crystal & symmetry & functional & remark & formation energy per atom [eV atom⁻¹] \\
\hline
TiNb$_{2}$MoSi$_{8}$ & #21 & optB88-vdW & doubtful: it includes the strain energy of another functional's geometry & -0.32 \\
CaMg$_{3}$O$_{4}$ & #221 & DFT-PBEsol & - & -2.76 \\
HfZrTiGeO$_{8}$ & #3 & DFT-PBE & doubtful: it includes the strain energy of another functional's geometry & -2.82 \\
Ca$_{3}$Ag & #221 & PET-OMat-S (machine-learned potential) & - & -0.06 \\
Sc$_{2}$InN$_{3}$ & #11 & r²SCAN+D3(BJ)-ATM & doubtful: it includes the strain energy of another functional's geometry & -1.47 \\
Sr4Zr2SnPbO12 & P4/m & SevenNet-0 (machine-learned potential) & - & -2.62 \\
Na$_{2}$BrF & #123 & DFT-PBE & - & -1.99 \\
Fe$_{3}$CoB$_{4}$ & #6 & DFT-r2SCAN & doubtful: it includes the strain energy of another functional's geometry & -0.23 \\